r²SCAN gives Nb diffusion by exchange with a vacancy in Mo$_{3}$Si (space group Pm$\bar{3}$n) (occupying the Mo lattice site, associated with a missing Mo atom) (remark: not checked against measurements) a solute-vacancy binding energy (positive if they attract) of 0.11 eV.
transition-state theory on HSE06-D3(BJ)//r2SCAN+rVV10 predicts that the reaction NH3(g) + H* → NH2* + H2(g) (exchange with a surface group; the two bonds swap partners) at a surface Si atom on 3C-SiC(001)-2×1:H (in-plane supercell area 1.52 nm²) (remark: not checked against measurements) has a log10 of the rate of crossing the barrier in s⁻¹ (from the gas at 1 Torr, per free site, 1100 °C) of -2.7, a log10 of the rate of crossing the barrier in s⁻¹ (from the gas at 1 Torr, per free site, 1350 °C) of -1.9 and a log10 of the rate of crossing the barrier in s⁻¹ (from the gas at 1 Torr, per free site, 1600 °C) of -1.3.
PBEsol gives the band of the bend of SiH bonded to Ge and two Si (2 modes per cell) beside the reacting site before the step BH3(g) → BH2* + H* (at two bonded surface atoms (bare Ge and bare Ge)) on otherwise H-saturated Si(110) surface (1.3 nm² per periodic cell) (remark: not checked against measurements) an infrared intensity (per cell, field normal to the surface) of 0.9 km/mol.
HSE06-D3(BJ)//r2SCAN+rVV10 gives the reaction O-H* + SiH3(NsBu2) → O-SiH2(NsBu2)* + H2 (first ligand exchange; NsBu2 = di-sec-butylamido) on α-cristobalite SiO2(101) with 4.9 single silanols per nm² (1.63 nm² cell) (remark: not checked against measurements) an adsorption energy before reaction (negative if bound) of -0.80 eV, a reaction energy (from the separated reactants to the separated products) of -1.45 eV, a reaction energy (from the separated reactants to the separated products, at the best site found) of -1.64 eV, a reaction energy (from the separated reactants to the adsorbed products, before desorption) of -1.54 eV and a desorption energy of the gaseous product of 0.10 eV.
RPBE//rev-vdW-DF2 predicts that IrH(PF$_{3}$)$_{4}$* → Ir(PF$_{3}$)$_{4}$* + H* on Ir(111) already carrying 5.6 × 10¹⁴ CO/cm² (slab cell with a surface area of 1.61 nm²) (remark: the barrier may be too high, as the path starts above the reactants' lowest state) has an energy of the transition state relative to the gas-phase reactant of 3.45 eV.
HSE06 predicts that a Zr interstitial ($\mathrm{Zr_{i}}$) in m-ZrO$_{2}$ (μ$_{tot}$(q = +1) = 1 μB, μ$_{tot}$(q = 0) = 0 μB) (remark: the host also self-traps holes; such energies were too low in their lab check) has a vertical emission energy if radiative (hole capture at charge 0) of 3.93 eV and a vertical photoionization energy (hole release from charge +1) of 5.13 eV.
r2SCAN+rVV10 gives O/GaAs(110) with 8.9 O atoms nm⁻² adsorbed on the originally clean surface (1.35 nm² slab cell) (remark: a rebuilt layer, which a real surface needn't reach) a number of broken back bonds in the cell of 12.
r2SCAN on r2SCAN+rVV10 geometries gives a substrate-free Hf$_{0.5}$Zr$_{0.5}$O$_{2}$ film with a thickness of 8 cation layers, cut parallel to the (101) plane of the polar Pca21 crystal (1 HCl adsorbed for every 37 Å² of each face, alternately stacked Hf and Zr planes, polar direction parallel to c) (remark: not checked against measurements) an energy of the crystal that it was cut from relative to the bulk monoclinic (P21/c) phase of 54.6 meV per cation.
ωB97X-D3(BJ) predicts that gaseous Y(OEt)3⁻ (doublet, anion of: triethoxoyttrium) has a zero-point energy of 5.651 eV.
ωB97X-D3(BJ) predicts that the transition state of the gas-phase ligand exchange Ti(N(CH3)2)3Cp + Al(CH3)3 → Ti(N(CH3)2)2(CH3)Cp + Al(N(CH3)2)(CH3)2 (on the S = 0 spin surface) has a magnitude of the imaginary frequency of 41 cm-1 and a total Hirshfeld charge on the first reactant's atoms of 0.18 e.
HSE06 on r2SCAN geometries gives a Ga atom (bonded to 5 O; 3.08 Å from the defect) at an O vacancy (charge +2; the missing O was bonded to 3 Ga; nearest metals Ga at 1.7 Å, Ga at 2.1 Å, Ga at 2.8 Å, Ga at 3.1 Å and Ga at 3.6 Å) in a-Ga$_{2}$O$_{3}$ (remark: such values missed their lab check; a learned potential made the glass; includes a lasting rearrangement of the glass) a quadrupole coupling C_Q of ⁷¹Ga of 23.6 MHz.
r2SCAN ΔSCF on r2SCAN+rVV10 geometries predicts that an O atom (bonded to C and Si, and to Ti of the surface; one of 2 alike) of intact adsorbed Si(nPr)(OMe)3 on hydroxylated anatase TiO$_{2}$(001) slab with 4.7 terminally bound OH per nm² of surface (areal coverage of 0.78 per square nanometer) (remark: its lab check passed, but had no case like this; the real surface's full reconstruction is left out) has a core-level O 1s binding energy (from the vacuum level of the adsorbate-free surface, calibrated to one measured line) of 537.63 eV, a core-level O 1s binding-energy shift (relative to the substrate's own line) of 1.98 eV, an initial-state part of the O 1s shift (relative to the substrate's own line) of 0.61 eV and a final-state (screening) part of the O 1s shift (relative to the substrate's own line) of 1.37 eV.
HISS gives a Ba–H defect pair ($\mathrm{Ba_{Hf}}$–$\mathrm{H_{i}}$) in baddeleyite-type HfO$_{2}$ (net magnetization 1 μB (q = 0), 0 μB (q = -1), metastable geometry for q = -1) (remark: one charge is never the lowest (negative U); the host also self-traps holes; from an extrapolated curve; such barriers missed their lab check, and real ones can be far lower) a classical capture barrier from the configuration-coordinate curves (hole capture at charge -1) of 0.06 eV.
ωB97M-V//ωB97X-D3(BJ) gives MoCl$_{2}$F$_{4}$ + HCl → MoCl$_{3}$F$_{3}$ + HF (gas-phase protonolysis) (remark: this method missed its lab check on transition metals' reaction enthalpies) a reaction enthalpy at 298 K of 28.1 kJ/mol, a Gibbs energy of reaction at 100 °C and 1 bar of 29.1 kJ/mol, a Gibbs energy of reaction at 200 °C and 1 bar of 29.5 kJ/mol, a Gibbs energy of reaction at 300 °C and 1 bar of 29.9 kJ/mol and a Gibbs energy of reaction at 400 °C and 1 bar of 30.3 kJ/mol.
r²SCAN gives an O atom (bonded to 1 Ga and 2 Zn; 2.55 Å from the defect) at interstitial H (charge -1; as H on metal; nearest metals Zn at 1.8 Å, Ga at 1.8 Å, Zn at 2.2 Å, Zn at 2.5 Å and Zn at 2.7 Å) in non-crystalline In–Ga–Zn oxide with [In]:[Ga]:[Zn] = 1:1:4 (remark: such values missed their lab check; a learned potential made the glass; usually not the lowest form at this charge) a quadrupole coupling C_Q of ¹⁷O of -3.46 MHz and a field-gradient asymmetry η of 0.71.
HSE06 on r2SCAN+rVV10 geometries predicts that Pca2₁ HfO$_{2}$ with 6.25% Ba on cation sites, compensated by vacancies on 3.12% of O sites ((111) film, ε$_{xx}$ = ε$_{yy}$ = -2%, single SQS cell (Hf$_{30}$Ba$_{2}$O$_{62}$), lowest unconstrained switching pathway found, 32 f.u. switched) (remark: not checked against measurements; the path passes a structure below both polar states) has a switching barrier of 13.3 meV per formula unit.
rev-vdW-DF2 predicts that gaseous FeC16H34N4, the monomer of Fe2(iPr-amd)4 (from the crystal structure (C2/c, Z = 2, primitive cell)) has a dipole moment of 0.11 D.
r2SCAN ΔSCF gives a Zn atom (neighbours O at 1.87, 1.93 and 2.15 Å; H at 1.76 Å; nearest metal Zn at 2.58 Å; 1.76 Å from the defect) at an O vacancy holding one H (charge -1; as H on metal; the missing O was bonded to 4 Zn; nearest metals Zn at 1.9 Å, Zn at 1.9 Å, Zn at 2.0 Å, Zn at 2.5 Å and In at 3.0 Å) in amorphous In-Zn oxide (In:Zn = 1:5) (remark: not checked against measurements; a learned potential made the glass; it may ionize in a larger cell; metals trap two of the electrons, and in HSE06 such forms are almost never as stable as charge +1; without the cell's charged background, about 0.2 eV higher per unit of positive charge) a core-level Zn 2p binding-energy shift (relative to its element's mean in the defect-free film) of 0.51 eV.
HSE06 gives Cu on La's site in hexagonal La2O3 (space group P-3m1) (charge +1, spin 1/2, about C1 symmetry, nucleus: O with 4 La at 2.37 to 2.45 Å, 2.92 Å from the atom with the most spin) (remark: a lower, rearranged state exists) a principal ¹⁷O hyperfine value (smallest in size) of 1.49 MHz, a principal ¹⁷O hyperfine value (middle in size) of 1.55 MHz, a principal ¹⁷O hyperfine value (largest in size) of -13.8 MHz and a core-polarization part of the isotropic ¹⁷O hyperfine coupling of 4.20 MHz.
r2SCAN+rVV10 gives the reaction Na-O + H2 → Na-H + H-O of one molecule with one Na-O bond in Na$_{2}$Si$_{2}$O$_{5}$ (amorphous) (one representative 2.23 Å Na–O bond, attacked Na bonded to 5 O, leaving O bonded to 1 Si and 3 Na at 97°, 97° and 134° to the bond, product state) (remark: a learned potential made the glass; other bonds change too; the attacked bond doesn't fully break) a Bader charge of the attacked Na of 0.86 e, a Bader charge of the leaving O of -1.53 e, a Bader charge of the molecule's attacking H of -0.76 e and a Bader charge of the transferred H of 0.67 e.
r2SCAN ΔSCF predicts that a Ca–F defect pair ($\mathrm{Ca_{Al}}$–$\mathrm{F_{O}}$) in α-Al$_{2}$O$_{3}$ (space group R$\bar{3}$c) (charge -2, atom: Ca with 5 O at 2.11 to 2.42 Å and 1 F at 2.18 Å, part of the defect) (remark: such values missed their lab check, which had only other elements) has a core-level Ca 2p binding-energy shift (relative to Ca on Al's site at charge -1) of -0.70 eV, an initial-state part of the Ca 2p shift (relative to Ca on Al's site at charge -1) of -0.10 eV and a final-state (screening) part of the Ca 2p shift (relative to Ca on Al's site at charge -1) of -0.60 eV.
r2SCAN+rVV10 with HSE06 band edges gives a Ru interstitial defect ($\mathrm{Ru_{i}}$) in stibnite Sb$_{2}$S$_{3}$ (space group Pnma) (remark: a lower state may be missing) a lowest stable charge of -4 e.
r2SCAN+rVV10 gives tetragonal (P42/nmc) ZrO2 with Tb on 18.8% of the cation sites and compensating vacancies on 4.69% of the O sites (stress-free, one quasi-random Zr26Tb6O61 cell) (remark: not checked against measurements; nearer to cubic than to tetragonal) a shortest edge of the pseudocubic cell of 5.149 Å, a middle edge of the pseudocubic cell of 5.155 Å and a longest edge of the pseudocubic cell of 5.157 Å.
ωB97M-V//ωB97X-D3(BJ) predicts that the gas-phase protolysis SnCl2I2 + HI → SnClI3 + HCl has a Eckart tunneling factor at the highest transition state (100 °C) of 1.3, a Eckart tunneling factor at the highest transition state (200 °C) of 1.2, a Eckart tunneling factor at the highest transition state (300 °C) of 1.1 and a Eckart tunneling factor at the highest transition state (400 °C) of 1.1.